First-principles data

1. PbSrCu$_2$Lu$_2$S$_6$ [No. 38], uniaxially strained by -1.5% along [100]: MACE-MPA-0 (machine-learned potential) cell volume per atom 21.0 A^3/atom
2. Bi$_3$CoMn [No. 65], sheared by +1.8% between the [001] and [010] axes: DFT-r2SCAN DOS within ~0.2 eV of E$_F$ 0.492 states/eV per atom, DOS spin polarization near E$_F$ -7.37 %, largest on-site spin moment 3.978 μ_B